Calculated properties

short-circuited Pd(111)/Pca2_1-ZrO$_{2}$(001)/Pd(111) heterostructure, 8 cation planes thick, fcc Pd strained to fit the film, abrupt single-domain model, polarization counted from cubic fluorite; LDA on r²SCAN+rVV10 geometries (remark: the same calculation in HSE06 missed its lab check; the electrode is strained by up to 5.9%); electron barrier height for polarization directed away from the interface 1.84 eV; E$_{C}$ − E$_{F}$ at the interface that the polarisation points towards 2.48 eV; p-type SBH (polarization away from the interface) 1.95 eV; Φ$_{p}$ (P pointing toward the interface) 1.31 eV
short-circuited Ru(0001)/Pca2_1-HfO$_{2}$(111)/Ru(0001) heterostructure, 6 cation planes thick, hcp Ru strained to fit the film, abrupt single-domain model, polarization counted from cubic fluorite, with 1 O added for each outermost cation at its top interface, polarized away from the top interface; LDA on r²SCAN+rVV10 geometries (remark: the same calculation in HSE06 missed its lab check); electron barrier height for polarization directed away from the interface 2.50 eV; E$_{C}$ − E$_{F}$ at the interface that the polarisation points towards 1.94 eV; p-type SBH (polarization away from the interface) 1.71 eV; Φ$_{p}$ (P pointing toward the interface) 2.27 eV
a shorted capacitor of polar (Pca21) Hf0.5Zr0.5O2 (001) between Ti-ended TiN(111) electrodes, 8 cation planes thick, ordered alloy, rock-salt TiN strained to fit the film, abrupt single-domain model, polarization counted from cubic fluorite, with Nb in place of all the outermost cations and 1/2 O added for each outermost cation at its top interface, polarized toward the top interface; spin-polarized r²SCAN+rVV10 on geometries relaxed without spin (remark: the same calculation in HSE06 missed its lab check); electron barrier height for polarization directed away from the interface 0.94 eV; E$_{C}$ − E$_{F}$ at the interface that the polarisation points towards 1.33 eV; p-type SBH (polarization away from the interface) 3.68 eV; Φ$_{p}$ (P pointing toward the interface) 3.28 eV
wurtzite-structured Zn$_{0.67}$Mg$_{0.33}$O(0001) thin film with boron-terminated ZrB$_{2}$(0001) top and bottom electrodes shorted together, 8 cation planes thick, ordered alloy with zigzag chains of the rarer cation, AlB2-type ZrB2 strained to fit the film, abrupt single-domain model; RPBE on r²SCAN+rVV10 geometries (remark: the same calculation in HSE06 missed its lab check; carriers spilled into the film in r2SCAN+rVV10, so barriers and fields reflect a pinned band edge, not the interface); electron barrier height for polarization directed away from the interface -1.17 eV; E$_{C}$ − E$_{F}$ at the interface that the polarisation points towards 0.97 eV; p-type SBH (polarization away from the interface) 2.97 eV; Φ$_{p}$ (P pointing toward the interface) 0.82 eV
ferroelectric t-KNbO$_{3}$(001) (P4mm) between (001)-oriented rhodium plates with no voltage across them, 16 cation planes thick, ending in NbO2 below and KO above, fcc Rh strained to fit the film, abrupt single-domain model, polarized toward the top interface, reached by spontaneous reversal from the opposite polarity; spin-polarized r²SCAN+rVV10 on geometries relaxed without spin (remark: the same calculation in HSE06 missed its lab check; a band edge is near the Fermi level in r2SCAN+rVV10, so carriers may spill into the film); electron barrier height for polarization directed away from the interface 0.21 eV; E$_{C}$ − E$_{F}$ at the interface that the polarisation points towards 0.09 eV; p-type SBH (polarization away from the interface) 1.78 eV; Φ$_{p}$ (P pointing toward the interface) 1.89 eV
short-circuited W(110)/Pca2_1-Hf$_{0.5}$Zr$_{0.5}$O$_{2}$(001)/W(110) heterostructure, 8 cation planes thick, ordered alloy, bcc W strained to fit the film, abrupt single-domain model, polarization counted from cubic fluorite, with Pt in place of the metal of the electrode's first plane at its top interface, polarized away from the top interface; RPBE on r²SCAN+rVV10 geometries (remark: the same calculation in HSE06 missed its lab check; an electrode reconstructed); electron barrier height for polarization directed away from the interface 2.02 eV; E$_{C}$ − E$_{F}$ at the interface that the polarisation points towards 1.85 eV; p-type SBH (polarization away from the interface) 2.11 eV; Φ$_{p}$ (P pointing toward the interface) 2.28 eV
ferroelectric t-BaTiO$_{3}$(001) (P4mm) between (001)-oriented platinum plates with no voltage across them, 17 cation planes thick, ending in BaO, fcc Pt strained to fit the film, abrupt single-domain model, with Ca in place of all the outermost cations at its top interface, polarized away from the top interface, reached by spontaneous reversal from the opposite polarity; r²SCAN+rVV10 (remark: the same calculation in HSE06 missed its lab check); electron barrier height for polarization directed away from the interface 0.92 eV; E$_{C}$ − E$_{F}$ at the interface that the polarisation points towards 1.15 eV; p-type SBH (polarization away from the interface) 1.31 eV; Φ$_{p}$ (P pointing toward the interface) 1.08 eV
short-circuited Mo(110)/Pca2_1-HfO$_{2}$(001)/Mo(110) heterostructure, 10 cation planes thick, bcc Mo strained to fit the film, abrupt single-domain model, polarization counted from cubic fluorite; RPBE on r²SCAN+rVV10 geometries (remark: the same calculation in HSE06 missed its lab check); electron barrier height for polarization directed away from the interface 1.78 eV; E$_{C}$ − E$_{F}$ at the interface that the polarisation points towards 2.20 eV; p-type SBH (polarization away from the interface) 2.79 eV; Φ$_{p}$ (P pointing toward the interface) 2.37 eV